Crystal & System & Theory & Remark & Decadic logarithm of the unimolecular rate constant (s⁻¹) for reaction of the adsorbed complex at 100 °C & Decadic logarithm of the unimolecular rate constant (s⁻¹) for reaction of the adsorbed complex at 200 °C & Decadic logarithm of the unimolecular rate constant (s⁻¹) for reaction of the adsorbed complex at 300 °C & Decadic logarithm of the unimolecular rate constant (s⁻¹) for reaction of the adsorbed complex at 400 °C \\
\hline
(101) face of α-cristobalite (SiO2) bearing 4.9 single silanols (≡Si–OH) per square nanometre & reaction Y-O-H* + SiH(NMe2)3 → Y-O-SiH(NMe2)2* + HNMe2 (next cycle's ligand exchange; following O-H* + YCp3 → O-Y(C5H5)2* + CpH and then O-Y(C5H5)2* + H2O → O-Y(C5H5)(OH)* + CpH and then O-Y(C5H5)(OH)* + H2O → O-Y(OH)2* + CpH; the grafted Y is bonded to three O and one OH of the surface), 1.63 nm² supercell & transition-state theory on rev-vdW-DF2//r2SCAN+rVV10 & r2SCAN+rVV10 missed its lab check on barriers; a barrierless path may exist; a higher saddle may lie on the way; a surface group had already gained or lost an atom, unlike in the equation; the reference surface relaxed to a lower form; the starting fragment isn't quite the equation's & -3.0 & 0.0 & 2.0 & 3.3 \\